With vdW-DF-cx, we obtain for the neutral v_O defect (site 12 of 12) in PbBi3Fe3TiO12 in No. 1 (40-atom cell, from the pure elements) (remark: not the ground state; doubtful: it includes the strain energy of another functional's geometry) a formation energy of 3.88 eV. Calculations on Hf2GaN in R-3m with mBEEF yield a density of states N(E) averaged over approximately E_F ± 0.2 eV of 0.345 states/eV per atom and a ⟨v_F⟩ of 5.457 10⁵ m/s. Calculations on Hg3ZnTe4 in No. 38 with HSE06 hybrid DFT yield a computed width of the largest electronic gap close to E_F of 0.348 eV and a computed E_LUMO − E_HOMO of 0.348 eV. Calculations on a (10-10)-oriented FeGa2Al6 surface in No. 189 (12.1 Å film) with r²SCAN+SOC yield a density of states N(E) averaged over approximately E_F ± 0.2 eV of 0.295 states/eV per atom, a largest single-site spin moment (m_max) of 1.314 μ_B and a magnitude of the largest atomic orbital magnetic moment of 0.022 μ_B. With HSE06 hybrid DFT, we obtain for the P_Te defect (site 1 of 5) in Cd5ZnSeTe5 in No. 8 (1 in 15) (remark: doubtful: it includes the strain energy of another functional's geometry) a substitutional energy of 1.98 eV. Calculations on the (110) surface of MnAu2Zn in Fm-3m (6.6 Å film) with DFT (PBEsol) yield a vacuum work function of 4.68 eV. With r²SCAN+SOC, we obtain for Sr2Ag6In in No. 164 a formation energy from the elements of -0.24 eV atom⁻¹. With r²SCAN+D4, we obtain for a (001)-oriented silver sulfite surface in No. 14 (9.4 Å film) a valence band maximum below the vacuum level of 6.22 eV.